DFT results

According to r2SCAN, GeSnSi2O8 (Immm) has an electron effective mass of 0.31 electron masses.